* KNa2Ag2F5 in R3m: r2SCAN+U formation energy -2.2 eV per atom
* SrIBr in Pnma, No. 62: optB86b-vdW formation energy -2.0 eV per atom
* CrV2O5 in C2/c: DFT-r2SCAN formation energy -2.6 eV per atom
* wurtzite-derived Mg2PN3: DFT-PBE formation energy -0.9 eV per atom
* FeNiSb2 in Pnnm: DFT-r2SCAN formation energy -0.1 eV per atom
* FeOCl in Cm, No. 8: r2SCAN+U formation energy -1.4 eV per atom; vs measured: FeOCl (orthorhombic): formation enthalpy = -410 kJ/mol
* Sr2ICl3 in P3m1, No. 156: HSE06+D3 formation energy -2.6 eV per atom
* Sr3GeO5 in P-43m, No. 215: DFT-HSE06 formation energy -2.6 eV per atom
* Cs3RbNi4O8 in Cm, No. 8: DFT-r2SCAN formation energy -1.3 eV per atom
* antiperovskite Ca3BiN: DFT-PBE formation energy -1.0 eV per atom
* YbNi2B2C in I4/mmm: DFT-r2SCAN formation energy -0.5 eV per atom
* Ni3Fe2GeO8 in R3m, No. 160: DFT-r2SCAN formation energy -1.5 eV per atom
* Tl4CaBr6 in P4/mnc, No. 128: r2SCAN+rVV10 formation energy -1.3 eV per atom
* Zn2Hf3Ta2O13 in P1, No. 1, ISPIN = 1: DFT-HSE06 formation energy -2.9 eV per atom
* Y2S3 in Pnma, No. 62: DFT-HSE06 formation energy -2.3 eV per atom; vs measured: Y2S3 (P21/m): formation enthalpy = -1180 kJ/mol (298 K)
* YNi3B in Pm-3m, No. 221: DFT-r2SCAN formation energy -0.4 eV per atom
* PbMn3O6 in R3, No. 146: DFT-r2SCAN formation energy -1.8 eV per atom
* Cs2PdBr4 in P4/mmm, No. 123: optB86b-vdW formation energy -1.2 eV per atom
* Ca2BN2Br in R-3m: DFT-PBE formation energy -1.4 eV per atom
* MgBe2Se3 in Cc, No. 9: r2SCAN+rVV10 formation energy -1.1 eV per atom
* CuCdF4 in R-3: DFT-PBE formation energy -1.8 eV per atom
* HfBr4 in P2/c, No. 13: r2SCAN+rVV10 formation energy -1.6 eV per atom; vs measured: HfBr4 (Pa-3): formation enthalpy = -767.3 kJ/mol, or -1.591 eV/atom (298.15 K)
* LiCdSb in F-43m, No. 216: r2SCAN+rVV10 formation energy -0.5 eV per atom
* SiI2Br in C2/m, No. 12: r2SCAN+D4 formation energy -0.5 eV per atom